Computed values

With DFT (PBEsol), we obtain for MgCd2ZnSe4 (R3m) a lowest optical phonon at the zone centre (negative if imaginary) of 30.12 cm⁻¹.
Calculations on CaIn2Se4 (I-42m) with MACE-MPA-0 (machine-learned potential) (remark: without LO-TO splitting) yield a top optical phonon of 199 cm-1.